Simulation summary

Crystal; System; Theory; Remark; Ionic polarization from formal charges [μC/cm²]
SrTiO₃ perovskite with 2 Y on Ti sites and 1 oxygen vacancy per 8 f.u.; lowest arrangement found, stress-free, space group P1, pseudocubic axes a ≤ b ≤ c; DFT-PBEsol; "not checked against measurements; the cell is polar, so this may be a frozen ferroelectric's response; omits the quantum motion that keeps real SrTiO3 non-polar; includes local shifts around the defects"; 14.6